{"compound": "LiAgAlInS4", "space_group": "I-4", "system": "+0.75% shear strain between [001] and [100]", "method": "SG4", "remark": "doubtful", "m_h* (harmonic average over directions) [m_e]": 1.526}
{"compound": "Ba3ZrSn2O9", "space_group": "P4/mmm", "system": "at 3 GPa", "method": "optB88-vdW", "m_h* (harmonic average over directions) [m_e]": 1.272}
{"compound": "cesium vanadium nitride CsVN2", "space_group": "Fd-3m", "method": "SG4", "remark": "doubtful", "m_h* (harmonic average over directions) [m_e]": 0.256}
{"compound": "BP", "space_group": "P63/mmc", "system": "-0.75% equibiaxial strain in (0001)", "method": "rev-vdW-DF2", "m_h* (harmonic average over directions) [m_e]": 0.317, "strain energy E_s [meV per atom]": 3.039, "mean in-plane normal stress in the tension-positive convention [GPa]": -3.734}